Calculated properties

Q: What does PBEsol on HSE06 geometries give for Hf on Ga's site next to Li on Ga's site in β-Ga2O3 (C2/m) (charge 0, spin 1/2, on the Ga site with 6 O at a mean 2.00 Å and the Ga site with 6 O at a mean 2.00 Å, about C1 symmetry)?
A: The total gallium spin population is -0.01 electrons, the total hafnium spin population is 0.00 electrons, the total lithium spin population is 0.00 electrons and the total oxygen spin population is 1.01 electrons.